Calculated properties

ωB97M-V//ωB97X-D3(BJ) run on reaction WO2H(g) → W(O)H(g) + O(g) (remark: not checked against measurements) finished: bond dissociation energy at 0 K = 7.22 eV
PBE0-D3(BJ)//ωB97X-D3(BJ) run on the gas-phase dissociation GaMe(SiMe3) → GaMe + SiMe3 (remark: not checked against measurements) finished: bond dissociation energy at 0 K = 1.29 eV
r2SCAN-D4//ωB97X-D3(BJ) run on the gas-phase dissociation TaCl3(NEtMe) → TaCl2(NEtMe) + Cl (remark: not checked against measurements; a ground state's spin is unsure) finished: bond dissociation energy at 0 K = 4.72 eV
B2GP-PLYP-D3(BJ)//ωB97X-D3(BJ) run on gas-phase dissociation GeCl3(OiPr) → GeCl3 + OiPr (remark: not checked against measurements) finished: bond dissociation energy at 0 K = 3.82 eV
ωB97M-V//ωB97X-D3(BJ) run on removal of CO from gaseous W(CO)(N2) to leave W(N2) (remark: not checked against measurements; includes a large, rough spin-orbit shift; a ground state's spin is unsure) finished: bond dissociation energy at 0 K = 0.95 eV
ωB97M-V//ωB97X-D3(BJ) run on gas-phase dissociation GeMe(OH)2 → Ge(OH)2 + CH3 (remark: not checked against measurements) finished: bond dissociation energy at 0 K = 0.94 eV
B2GP-PLYP-D3(BJ)//ωB97X-D3(BJ) run on removal of NH3 from gaseous Rh(CO)(NH3) to leave Rh(CO) (remark: not checked against measurements) finished: bond dissociation energy at 0 K = 1.44 eV
PBE0-D3(BJ)//ωB97X-D3(BJ) run on gas-phase dissociation AlCl(NHtBu) → AlCl + NHtBu (remark: not checked against measurements) finished: bond dissociation energy at 0 K = 2.27 eV
ωB97M-V//ωB97X-D3(BJ) run on gas-phase dissociation SiMe3(iPr) → SiMe3 + iPr (remark: not checked against measurements) finished: bond dissociation energy at 0 K = 3.68 eV
ωB97M-V//ωB97X-D3(BJ) run on gas-phase dissociation Hf(NMe2)(OH)3 → Hf(OH)3 + NMe2 (remark: not checked against measurements) finished: bond dissociation energy at 0 K = 3.97 eV
r2SCAN-D4//ωB97X-D3(BJ) run on gas-phase dissociation TaMe5 → TaMe4 + CH3 (remark: not checked against measurements; a structure keeps a stray imaginary mode) finished: bond dissociation energy at 0 K = 2.25 eV
CCSD(T)//ωB97X-D3(BJ) run on removal of C2H4 from gaseous YCl3(C2H4) to leave YCl3 (remark: not checked against measurements) finished: bond dissociation energy at 0 K = 0.81 eV
ωB97M-V//ωB97X-D3(BJ) run on reaction SiH2I(g) → SiH2(g) + I(g) (remark: not checked against measurements) finished: bond dissociation energy at 0 K = 2.09 eV
ωB97M-V//ωB97X-D3(BJ) run on the gas-phase dissociation La(OH)3 → La(OH)2 + OH (remark: not checked against measurements) finished: bond dissociation energy at 0 K = 5.27 eV
B2GP-PLYP-D3(BJ)//ωB97X-D3(BJ) run on the gas-phase dissociation WO(NH2) → W(NH2) + O (remark: not checked against measurements; a ground state's spin is unsure) finished: bond dissociation energy at 0 K = 7.54 eV
PBE0-D3(BJ)//ωB97X-D3(BJ) run on gas-phase dissociation Al(iBu)Cl2 → AlCl2 + iBu (remark: not checked against measurements) finished: bond dissociation energy at 0 K = 3.27 eV
PBE0-D3(BJ)//ωB97X-D3(BJ) run on gas-phase dissociation PMe2(SMe) → PMe2 + SMe (remark: not checked against measurements) finished: bond dissociation energy at 0 K = 2.80 eV
CCSD(T)//ωB97X-D3(BJ) run on the gas-phase dissociation AlCl(NEt2) → AlCl + NEt2 (remark: not checked against measurements) finished: bond dissociation energy at 0 K = 1.88 eV
PBE0-D3(BJ)//ωB97X-D3(BJ) run on reaction CH2=CHCN(g) → CHCHCN(g) + H(g), parent molecule: acrylonitrile (remark: not checked against measurements) finished: bond dissociation energy at 0 K = 4.68 eV
CCSD(T)//ωB97X-D3(BJ) run on bond breaking in a free SO molecule to give neutral S and O atoms (remark: not checked against measurements) finished: bond dissociation energy at 0 K = 5.24 eV
PBE0-D3(BJ)//ωB97X-D3(BJ) run on gas-phase dissociation InF3(PMe3) → InF3 + PMe3 (remark: not checked against measurements) finished: bond dissociation energy at 0 K = 1.71 eV
ωB97M-V//ωB97X-D3(BJ) run on gas-phase dissociation SiMe3(vinyl) → SiMe3 + C2H3 (remark: not checked against measurements) finished: bond dissociation energy at 0 K = 4.36 eV
ωB97M-V//ωB97X-D3(BJ) run on gas-phase dissociation SnHMe3 → SnHMe2 + CH3 (remark: not checked against measurements) finished: bond dissociation energy at 0 K = 2.96 eV
r2SCAN-D4//ωB97X-D3(BJ) run on reaction HfFCl2(g) → HfFCl(g) + Cl(g) (remark: not checked against measurements) finished: bond dissociation energy at 0 K = 5.43 eV
ωB97M-V//ωB97X-D3(BJ) run on reaction GeCl2I(g) → GeCl2(g) + I(g) (remark: not checked against measurements) finished: bond dissociation energy at 0 K = 0.65 eV
B2GP-PLYP-D3(BJ)//ωB97X-D3(BJ) run on gas-phase dissociation Ir(OMe) → Ir + OCH3 (remark: not checked against measurements) finished: bond dissociation energy at 0 K = 2.86 eV
B2GP-PLYP-D3(BJ)//ωB97X-D3(BJ) run on gas-phase dissociation Ta(CH2Ph)Cl4 → Ta(CH2Ph)Cl3 + Cl (remark: not checked against measurements) finished: bond dissociation energy at 0 K = 3.90 eV
ωB97M-V//ωB97X-D3(BJ) run on reaction SnClI3(g) → SnClI2(g) + I(g) (remark: not checked against measurements) finished: bond dissociation energy at 0 K = 2.24 eV
r2SCAN-D4//ωB97X-D3(BJ) run on gas-phase dissociation ZrF2(NMe2) → ZrF(NMe2) + F (remark: not checked against measurements; a ground state's spin is unsure) finished: bond dissociation energy at 0 K = 6.99 eV
CCSD(T)//ωB97X-D3(BJ) run on the gas-phase dissociation IrHF2 → IrF2 + H (remark: not checked against measurements) finished: bond dissociation energy at 0 K = 2.83 eV
PBE0-D3(BJ)//ωB97X-D3(BJ) run on gas-phase dissociation Mg(vinyl)Cl → MgCl + C2H3 (remark: not checked against measurements) finished: bond dissociation energy at 0 K = 2.86 eV
PBE0-D3(BJ)//ωB97X-D3(BJ) run on removal of CO from gaseous Ni(CO)3(NH3) to leave Ni(CO)2(NH3) (remark: not checked against measurements) finished: bond dissociation energy at 0 K = 1.13 eV